orthorhombic YTaN2O [Ima2, orthorhombic]; DFT (PBEsol); static dielectric constant κ: 147.6
CaGeO3 perovskite [Pnma], +1% uniaxial strain along [001]; r2SCAN+D3(BJ); static dielectric constant κ: 17.9 [expt.: CaGeO3 (perovskite, Pnma): static permittivity 25 (approximate, decompressed high-pressure phase, infrared reflectivity)]